First-principles data

formula; symmetry; method; bulk modulus B [GPa]
MoIr5; Cmmm, No. 65; GAM; 312
ordered Cs0.5Rb0.5HI2; I422, No. 97; LDA; 13
MgAg2SnSSe3; Cm; PBEsol; 53
LiScPd2; P4/mmm; PET-OMAD-S (machine-learned potential); 103